Calculated properties

compound  symmetry  case  method  remark  result
ZrRhCu  Cmcm  (130) surface  DFT (PBEsol)  -  surface energy σ 1.78 J m⁻²
orthorhombic Th₂Ge₃Sb  Cmmm, orthorhombic  -  r2SCAN meta-GGA  -  E_f -0.74 eV atom⁻¹
monoclinic YV₃O₉  P2₁/m, monoclinic  -  HSE06 hybrid DFT  -  volume per atom 12.6 A^3/atom
orthorhombic Ca₂Ge (dicalcium germanide)  Pnma, orthorhombic  -  r2SCAN meta-GGA  -  modulus of rigidity (G) 24 GPa; E 59 GPa
MnFe4Ga  P-1  (01-2) surface  r2SCAN meta-GGA  -  surface energy σ 2.15 J m⁻²
orthorhombic holmium aluminate  -  -  r2SCANh  4f levels left out  theoretical band-gap energy 7.46 eV
rhombohedral P₂Te₃  R-3m, rhombohedral  -  HSE06 hybrid DFT  -  theoretical lowest direct bandgap 0.36 eV
tetragonal TaMoN  P4/nmm, tetragonal  -  r2SCAN meta-GGA  -  K0 323 GPa
K2TbCl5  Pnma  -  HSE06 hybrid DFT  4f levels left out  theoretical band-gap energy 6.37 eV
orthorhombic BiCuSe  Pmn2₁, orthorhombic  -  r2SCAN meta-GGA  -  density ρ 8.66 g/cm3; signed distance to the hull of all other phases (positive above) 116 meV/atom; cohesive energy Ec 3.02 eV atom⁻¹; DOS at EF 0.28 per eV per atom
Ca4Cu  C2/m  -  r2SCAN meta-GGA  -  E_f 0.00 eV atom⁻¹
monoclinic Cu₂ZnIn₂S₅  Cm, monoclinic  -  r2SCAN+rVV10 with independent particles and HSE06's gap  -  difference in optical absorption threshold between polarizations 0.28 eV; ε∞ (IPA) 6.94; theoretical maximum solar cell efficiency for a film 500 nm thick 29.8 %; linear absorption coefficient at a wavelength of 589 nm 6.31 per μm